Calculated properties

1. CuPd2S4 (space group Fd-3m): DFT-r2SCAN spectral reflectance R(λ) at 450 nm 47 %, spectral reflectance R(λ) at 550 nm 60 %, spectral reflectance R(λ) at 633 nm 55 %, spectral reflectance R(λ) at 650 nm 54 %
2. Ca2MoO6Zr (space group P-1): r2SCAN+U VB1–VB2 splitting in the spin channel of the VBM 0.07 eV
3. Ag2HgF8 (space group P4/mcc): r2SCAN shifted to the HSE06 gap photon energy at which the direct absorption coefficient reaches 1 μm⁻¹ 3.34 eV, calculated absorption onset energy minus bandgap 0.35 eV, photon energy at which the direct absorption coefficient reaches 10 μm⁻¹ 3.69 eV, direct absorption coefficient at 589 nm 0.00 per μm, theoretical maximum power conversion efficiency of a 0.5 μm thick solar cell from direct absorption 1.9 %
4. Mn3Rh4Sc (space group Im-3m): r2SCAN + SOC spin contribution to the magnetization 1.31 T